{"compound": "tetragonal Ni5SbTe2", "space_group": "#139", "system": "at a pressure of 4 GPa", "method": "r2SCAN+rVV10", "remark": "without LO-TO splitting", "highest zone-center phonon frequency [cm-1]": 277}
{"compound": "rhombohedral CdZn3S3Se", "space_group": "#160", "system": "shear strain of +4.5% between the [0001] and [11-20] directions", "method": "PBEsol", "remark": "without LO-TO splitting", "highest zone-center phonon frequency [cm-1]": 335}
{"compound": "rhombohedral Ta2PtAg3", "space_group": "#166", "method": "r2SCAN", "remark": "without LO-TO splitting", "highest zone-center phonon frequency [cm-1]": 333}
{"compound": "InAl2NP2", "space_group": "I-4m2", "method": "MACE-MPA-0 (machine-learned potential)", "remark": "without LO-TO splitting", "highest zone-center phonon frequency [cm-1]": 458}
{"compound": "orthorhombic CoRh", "space_group": "#38", "system": "same cell size and shape as FeCo", "method": "MACE-MPA-0 (machine-learned potential)", "remark": "without LO-TO splitting", "highest zone-center phonon frequency [cm-1]": 308}
{"compound": "Sc2TeSe", "space_group": "P-6m2", "method": "PBEsol", "remark": "without LO-TO splitting", "highest zone-center phonon frequency [cm-1]": 256}
{"compound": "hexagonal tribromoborane", "space_group": "#176", "system": "at a pressure of 1 GPa", "method": "HSE06+D3", "remark": "without LO-TO splitting", "highest zone-center phonon frequency [cm-1]": 818}
{"compound": "rhombohedral Sr2AuAs", "space_group": "#166", "method": "MACE-MPA-0 (machine-learned potential)", "remark": "without LO-TO splitting", "highest zone-center phonon frequency [cm-1]": 137}
{"compound": "tetragonal MnFe2Pd3", "space_group": "#123", "method": "r2SCAN", "remark": "not the ground state; without LO-TO splitting", "highest zone-center phonon frequency [cm-1]": 244}
{"compound": "Cd5SSeTe3", "space_group": "R3m", "method": "PBEsol", "remark": "without LO-TO splitting", "highest zone-center phonon frequency [cm-1]": 268}
{"compound": "rhombohedral AuCoS2", "space_group": "#166", "method": "r2SCAN", "remark": "without LO-TO splitting", "highest zone-center phonon frequency [cm-1]": 439}
{"compound": "rhombohedral SnGe3S2Se2", "space_group": "#160", "system": "at a pressure of 1.5 GPa", "method": "PET-OMAD-S (machine-learned potential)", "remark": "without LO-TO splitting", "highest zone-center phonon frequency [cm-1]": 248}
{"compound": "tetragonal CaNiSn", "space_group": "#129", "method": "r2SCAN", "remark": "without LO-TO splitting", "highest zone-center phonon frequency [cm-1]": 200}
{"compound": "cubic Ni3Ag", "space_group": "#221", "method": "PBEsol", "remark": "without LO-TO splitting", "highest zone-center phonon frequency [cm-1]": 269}
{"compound": "trigonal Co2Ga2Ge", "space_group": "#164", "method": "HSE06", "remark": "without LO-TO splitting", "highest zone-center phonon frequency [cm-1]": 280}
{"compound": "Zr6PdSb", "space_group": "Pm-3", "method": "MACE-MPA-0 (machine-learned potential)", "remark": "without LO-TO splitting", "highest zone-center phonon frequency [cm-1]": 164}